DFT results

MACE-MPA-0 (machine-learned potential) predicts that trigonal Zn₂BeTe₃ (space group P3m1) has a mean atomic volume of 27 A^3/atom.
GGA-PBEsol predicts that the trigonal Ir₂LaMgGe₂ (10-10) surface (space group P-3m1) (7.5 Å thick film) (remark: doubtful) has an electronic DOS in a window of about ±0.2 eV centered on the Fermi energy of 0.707 states/eV per atom.
r2SCAN+SOC predicts that triclinic MoNb₂TaAs₄ (space group P1) has a formation enthalpy of -0.6 eV atom⁻¹.
GGA-PBEsol predicts that a (11-20)-oriented film of Hg₂Yb (thickness ~10 Å, Mg replacing the outermost Hg atoms) (remark: doubtful) has an electronic DOS in a window of about ±0.2 eV centered on the Fermi energy of 1.637 states/eV per atom.